First-principles data

When monoclinic Pd2 Pt1 Si4 Zr1 (Pm, no. 6) is calculated with PBEsol, the density of states within about 0.2 eV of the Fermi level is 0.387 states/eV per atom.
When tetragonal In1 S2 Sb1 (P4/mmm, no. 123) is calculated with MACE-MPA-0 (machine-learned potential), the volume is 23.6 Å³/atom.
When trigonal Bi1 La3 Se2 (P-3m1, no. 164) (under 1 GPa) is calculated with r2SCAN, the volume is 30.6 Å³/atom.
We ran PBEsol on orthorhombic Ga1 Y1 (Cmcm, no. 63) (uniaxial strain ∥ [100]: +1%) and found that its density of states within about 0.2 eV of the Fermi level is 0.838 states/eV per atom, its mean Fermi velocity is 3.020 10⁵ m/s, its energy relative to the unstrained cell is 0.505 meV/atom and its uniaxial stress, positive in tension is 0.765 GPa.
When Pt5Co2Sn (I4/mmm) is calculated with MACE-MPA-0 (machine-learned potential), the volume is 15.2 Å³/atom.
In the lab, Al1 Au2 (γ) shows a formation enthalpy of -0.3617 eV/atom. We ran LDA on hexagonal Al1 Au2 (P6_3/mmc, no. 194) and found that its formation energy is -0.34 eV/atom.
We ran SevenNet-l3i5 (machine-learned potential) on rhombohedral Hg1 N3 O6 Tl1 (R3, no. 146) and found that its elastic constant C44 is 7.91 GPa, its Poisson's ratio (Hill average) is 0.375, its longitudinal speed of sound in a polycrystal is 1.977 km/s, its transverse speed of sound in a polycrystal is 0.884 km/s and its elastic Debye temperature is 117.3 K.
When CuCrO4 (Cmcm) is calculated with HSE06, the largest spin moment on one atom is 0.780 μB.
We ran LDA on Ti2CoPd (P4/mmm) (remark: doubtful: it includes the strain energy of another functional's geometry) and found that its formation energy is -0.50 eV/atom.
When tetragonal In4 Ir1 Sc5 (P4/mmm, no. 123) ((001) plane strained biaxially by -0.5%) is calculated with r2SCAN, the calculated band gap is 0.00 eV.
When trigonal Ca1 Ga2 Y1 Zn2 (P-3m1, no. 164) ((0001) plane strained biaxially by +2%) is calculated with r2SCAN, the calculated band gap is 0.00 eV.
When C9Fe3O9Te2 (P-1) (at 1 GPa) is calculated with r2SCAN+rVV10 (remark: doubtful), the hole mass (harmonic mean over directions) is 4.524 m_e.
We ran HSE06 on monoclinic Br8 Sn1 Sr2 (C2/m, no. 12) and found that its onset of strong absorption (10 per μm) is 3.667 eV, its reflectance at 589 nm is 12.30 %, its refractive index at 589 nm is 2.078, its extinction coefficient at 589 nm is 0.056, its refractive index at 193 nm is 2.484 and its extinction coefficient at 193 nm is 0.605.
When tetragonal Be1 Mg1 Se2 (I-42d, no. 122) is calculated with PBEsol, the calculated band gap is 2.61 eV.
We ran PBEsol on orthorhombic B4 Mn1 V2 (Immm, no. 71) and found that its volume is 8.2 Å³/atom.
When triclinic C9H7P3 (P-1, no. 2) is calculated with HSE06+D3(BJ), the calculated smallest direct gap is 1.693 eV.